We ran PBEsol on randomly placed Nb atoms on Ta sites in elemental tantalum (Ta) (Im-3m, no. 229) (c = 12.0/100 per lattice site) and found that its typical Nb–Nb nearest-neighbor distance is 3.07 Å, its typical separation of Nb from its nearest Ta neighbour is 2.82 Å and its typical Ta–Ta nearest-neighbor distance is 2.82 Å.